Computed values

r2SCAN+rVV10 gives SrSnTa2O8 (space group C2/c) (spin-unpolarized) a density of 7.68 g/cm³ and a cohesive energy of 6.66 eV/atom. r2SCAN+rVV10 gives MgBe8C3N2 (space group I-4m2) a density of 2.57 g/cm³, an energy above competing phases of 36 meV/atom and a cohesive energy of 5.29 eV/atom. r2SCAN predicts that full-Heusler Co2TiSn has a density of 8.50 g/cm³, a cohesive energy of 4.72 eV/atom and a states at Fermi level of 0.214 per eV per atom. In experiments on it, the density is 8.49 g/cm³ (AlCu2Mn type, X-ray density). r2SCAN gives Mg2Al2O5 (space group C2/m) a density of 3.63 g/cm³, an energy above competing phases of 49 meV/atom and a cohesive energy of 5.90 eV/atom. r2SCAN gives TaW2Ge (space group P4/mmm) a density of 16.06 g/cm³, an energy above competing phases of 96 meV/atom, a cohesive energy of 7.01 eV/atom and a states at Fermi level of 0.30 per eV per atom. r2SCAN predicts that Hf7Si (space group Fmmm) has a density of 12.63 g/cm³ and a states at Fermi level of 0.50 per eV per atom. r2SCAN predicts that ZrCo3Rh4 (space group I4/mmm) has a density of 10.27 g/cm³, an energy above competing phases of 142 meV/atom, a cohesive energy of 5.44 eV/atom and a states at Fermi level of 0.73 per eV per atom. r2SCAN predicts that SrZrO3 (space group Pnma) has a density of 5.42 g/cm³, an energy above competing phases of -38 meV/atom and a cohesive energy of 6.79 eV/atom. In experiments on it, the density is 5.48 g/cm³. r2SCAN predicts that Sr2MgIn2N4 (space group C2/c) has a density of 5.46 g/cm³, an energy above competing phases of 116 meV/atom and a cohesive energy of 3.76 eV/atom. r2SCAN+rVV10 predicts that Y2Mn2Te5 (space group Cm) has a density of 5.18 g/cm³, an energy above competing phases of 22 meV/atom and a cohesive energy of 4.29 eV/atom. r2SCAN predicts that SrSn2As2 (space group R-3m) has a density of 5.62 g/cm³, an energy above competing phases of -20 meV/atom, a cohesive energy of 3.44 eV/atom and a states at Fermi level of 0.01 per eV per atom. r2SCAN predicts that Ti7Ni4SiB12 (space group Pmmm) has a density of 5.42 g/cm³, an energy above competing phases of 69 meV/atom, a cohesive energy of 6.34 eV/atom and a states at Fermi level of 0.28 per eV per atom. r2SCAN predicts that MoPdAg2 (space group P4/nmm) has a density of 10.63 g/cm³, an energy above competing phases of 39 meV/atom, a cohesive energy of 3.89 eV/atom and a states at Fermi level of 0.37 per eV per atom. r2SCAN+rVV10 gives Y2Te2S (space group Pnma) a density of 5.70 g/cm³, an energy above competing phases of 63 meV/atom and a cohesive energy of 5.22 eV/atom. r2SCAN gives Ag3AlGe2 (space group Imma) a density of 7.27 g/cm³, an energy above competing phases of 49 meV/atom, a cohesive energy of 3.32 eV/atom and a states at Fermi level of 0.21 per eV per atom. r2SCAN gives PbY2ZrO6 (space group R3) a density of 6.54 g/cm³, an energy above competing phases of 96 meV/atom and a cohesive energy of 6.61 eV/atom. r2SCAN+rVV10 gives Rh2GeS5 (space group P2/m) a density of 4.98 g/cm³, an energy above competing phases of -51 meV/atom and a cohesive energy of 4.49 eV/atom. r2SCAN+rVV10 gives Ni2MoSe5 (space group P3m1) a density of 6.64 g/cm³, an energy above competing phases of 52 meV/atom, a cohesive energy of 4.13 eV/atom and a states at Fermi level of 0.31 per eV per atom. r2SCAN+U predicts that Sr2MnO4 (space group I4/mmm) has a density of 5.45 g/cm³ and an energy above competing phases of -6 meV/atom. r2SCAN+rVV10 gives Zn3TeSe2O4 (space group P21) a density of 5.65 g/cm³, an energy above competing phases of 150 meV/atom and a cohesive energy of 3.47 eV/atom. r2SCAN predicts that KSr5Ru3Ta2O18 (space group R3) has a density of 6.24 g/cm³, a cohesive energy of 5.77 eV/atom and a states at Fermi level of 0.175 per eV per atom. r2SCAN+rVV10 gives MoMnRu6 (space group P-6m2) a density of 11.54 g/cm³, an energy above competing phases of 41 meV/atom, a cohesive energy of 6.22 eV/atom and a states at Fermi level of 0.62 per eV per atom. r2SCAN+U gives Na2Fe2F7 (space group Imma) a density of 3.38 g/cm³ and an energy above competing phases of 16 meV/atom. r2SCAN gives Mn2Pd3S6 (space group Pmma) a density of 4.40 g/cm³, an energy above competing phases of 51 meV/atom, a cohesive energy of 3.94 eV/atom and a states at Fermi level of 0.18 per eV per atom.